{"formula": "pre-reactive complex of the abstraction Al(CH3)2Cl + CF3 → Al(CH2)(CH3)Cl + CHF3 in the gas phase", "case": "in the doublet electronic state", "xc": "ωB97M-V//ωB97X-D3(BJ)", "remark": "not checked against measurements", "ΔH_298 with respect to the isolated reactants [kJ mol⁻¹]": -14.6}
{"formula": "Σ7(321)[-111] symmetric tilt GB of CsCl-type NiAl with Cu replacing Al", "case": "solute coverage of 3.26 nm⁻²", "xc": "LAK + Landauer transport", "remark": "the same calculation in r2SCAN missed its lab check on pure metals' clean boundaries; may not be converged", "impurity-induced excess boundary resistance (resistance × area) [fΩ m²]": 0.095, "ASR (area-specific resistance) [fΩ m²]": 0.885, "R̄ [%]": 48.0, "specific Landauer conductance (per unit area) [×10¹⁵ S/m²]": 0.5422}
{"formula": "OH-terminated amorphous Ta2O5 (4.7 OH nm⁻²)", "case": "Al atom (in CH3AlCl; bonded to C and Cl, and to 3 O of the surface) of the adsorbed product of the step O-H* + AlMe2Cl → O-AlMeCl* + CH4, at a coverage of 0.79/nm²", "xc": "r2SCAN+rVV10", "remark": "one small patch, and a learned potential made the glass; the surface is metastable, as it has a lower form; the product may have lower forms", "internuclear distance of the aluminum-carbon bond [Å]": 1.96, "internuclear distance of the aluminum-chlorine bond [Å]": 2.21, "shortest Al(adsorbate)–O(surface) bond length [Å]": 1.90, "longest adsorbate–surface Al–O bond [Å]": 1.97, "vertical position with respect to the top non-H surface atom prior to adsorption [Å]": 0.0}
{"formula": "hydroxylated α-cristobalite SiO2(101) (single silanols, 4.9 OH/nm²)", "case": "band of the Si-O stretch of OH bonded to In and Si (one mode per cell) at the reacting site after the step O-H* + InMe3 → O-InMe2* + CH4, supercell cross-section 1.6 nm²", "xc": "PBEsol", "remark": "not checked against measurements; the product may have lower forms; rough, from few k-points", "IR band intensity per simulation cell (sum over both field directions parallel to the surface) [km/mol]": 190}
{"formula": "Mo(NH)I3* → MoNI3* + H* on the Mo/N-terminated β-Mo2N(001) surface", "xc": "RPBE//rev-vdW-DF2", "remark": "this method puts whole depositions too far uphill; the program warned about an electronic state", "reaction energy relative to isolated adsorbed species, without coadsorbate interactions [eV]": 0.10}
{"formula": "CF2CCHC(CF2)OH adsorbed on Al/Cu-terminated θ-CuAl2 (101) slab", "xc": "optB88-vdW//rev-vdW-DF2", "remark": "the same calculation in rev-vdW-DF2 missed its lab check", "E_ads (negative if bound) [eV]": -2.44, "ΔE_form (ref. H2O(g), CH4(g), HF(g), H2(g)) [eV]": 8.71}
{"formula": "ZrSiO4 in non-crystalline form", "case": "reaction Zr-O + NH3 → Zr-NH2 + H-O of one molecule with one Zr-O bond, for cleavage of one 1.93 Å bond chosen for its low transition- and final-state energies, with attack on Zr bound to 7 O and the leaving O bridging 2 Zr at 116°", "xc": "r2SCAN on r2SCAN+rVV10 geometries", "remark": "the same calculation in r2SCAN+rVV10 missed its lab check on reaction energies; a learned potential made the glass; other bonds change too; the search is unsure in glasses with a metal; the attacked bond doesn't fully break", "E(product) − E(empty glass) − E(free molecule) [eV]": -0.47}
{"formula": "baddeleyite-type hafnia", "case": "Ca_Hf-W_Hf complex, -2 charge state, S = 1, near-C1 symmetry", "xc": "DD-PBE0 on HSE06 geometries", "sum of Ca atomic spin populations [electrons]": 0.00, "sum of Hf atomic spin populations [electrons]": 0.08, "sum of O atomic spin populations [electrons]": 0.44, "sum of W atomic spin populations [electrons]": 1.48}
{"formula": "hydroxylated α-Al2O3(0001) (15.3 bridging OH/nm²)", "case": "C atom (in a molecule with no bond to the surface; bonded to 2 H, C and P) of intact adsorbed BuPO3H2, at a coverage of 0.73/nm²", "xc": "HSE06 ΔSCF on r2SCAN+rVV10 geometries", "remark": "not checked against measurements", "core-level C 1s binding-energy shift (relative to C bonded to 2 H, C and P in gaseous BuPO3H2) [eV]": -1.30}
{"formula": "HF cleavage of the Si-O bond in Si(CH2OH)(OH)2-OSiH3, a cluster model of a low-k film or silane monolayer, in aqueous solution", "case": "1 M etchant, 3 more waters treated explicitly, associative channel", "xc": "PBE0-D3(BJ)/SMD//B3LYP-D4", "remark": "this method missed its lab check", "free energy of the pre-reaction complex with respect to the isolated reactants at 25 °C [kJ mol⁻¹]": 13.9, "Gibbs free energy of the first transition state (Si-F bond formation) relative to the separated reactants at 25 °C [kJ mol⁻¹]": 49.6, "Gibbs energy change from the separated reactants to the first intermediate (adduct) at 25 °C [kJ mol⁻¹]": 38.6, "TS2 free energy vs. free reactants (2 H transfers, 25 °C) [kJ mol⁻¹]": 38.5, "Gibbs free energy of the second intermediate (adduct) relative to the separated reactants at 25 °C [kJ mol⁻¹]": 38.3, "free energy of the third transition state (Si-O bond breaking) with respect to the isolated reactants at 25 °C [kJ mol⁻¹]": 42.9}
{"formula": "hydroxylated monoclinic ZrO2(-111), with 4.5 bridging OH per nm²", "case": "band of the Hf-O stretch of O bonded to Hf and Zr (one mode per cell) at the reacting site before the step O-H* + O-HfCl3* → (O)2HfCl2* + HCl (earlier: HfCl4 binds at O-H and loses Cl as HCl), 1.3 nm² cell", "xc": "PBEsol", "mean bond distance of the stretching bonds [Å]": 1.896}
{"formula": "amorphous oxide with a metal composition of In:Ga:Zn = 1:3:6", "case": "O atom (bonded to 1 In, 1 Ga and 1 Zn at 1.85 to 2.01 Å), defect-free quenched configuration #7", "xc": "HSE06 on r2SCAN geometries", "remark": "such values missed their lab check; a learned potential made the glass", "¹⁷O quadrupolar coupling constant C_Q [MHz]": 5.32}
{"formula": "Si-doped InN (P63mc, 6.25% of In sites substituted, 2.0×10²¹ cm⁻³)", "case": "neutral dopants in a periodic supercell, lattice constants fixed at the undoped r2SCAN values, 3m site symmetry", "xc": "r2SCAN", "remark": "not checked against measurements", "average Si nearest-neighbor distance [Å]": 1.825, "shortest distance from Si to an atom in its first coordination shell [Å]": 1.802, "longest bond distance from Si to its first coordination shell [Å]": 1.833, "shift of Si away from its nominal lattice site [Å]": 0.03, "avg. NN bond length of the replaced host atom (undoped) [Å]": 2.163}
{"formula": "amorphous In-Ga-O with In:Ga = 1:2", "case": "O atom (bonded to 3 Ga; 2.10 Å from the defect) at an O vacancy (charge 0; the missing O was bonded to 1 In and 2 Ga; nearest metals Ga at 1.6 Å, In at 1.7 Å, Ga at 1.9 Å, Ga at 3.0 Å and Ga at 3.4 Å)", "xc": "r2SCAN", "remark": "such values missed their lab check; a learned potential made the glass", "¹⁷O quadrupolar coupling constant C_Q [MHz]": 4.78, "asymmetry parameter η of the electric field gradient tensor": 0.40}
{"formula": "V_O + S near the interface of a-SiO2 on a-InGaZnO4", "case": "1.3 Å deep in a-InGaZnO4, measured from interface 1", "xc": "HSE06", "remark": "one site in one model; one charge is only metastable; the glass itself may hold the carrier; the passivant doesn't stay bonded at the defect; includes a wider rearrangement of the stack; an unsure charge correction; its depth differs with its charge; this method missed its lab check", "(+6/+5) charge transition level above the a-InGaZnO4 VBM [eV]": 3.12}
{"formula": "OOH adsorbed on the Ir(111) surface with 1.9 preadsorbed EtCp ligands per nm²", "case": "cell cross-section 1.61 nm^2", "xc": "optB88-vdW//rev-vdW-DF2", "remark": "the same calculation in rev-vdW-DF2 missed its lab check on clean surfaces; an adsorbed state may be short-lived", "formation energy with H2O(g) and H2(g) as reference states [eV]": 2.88}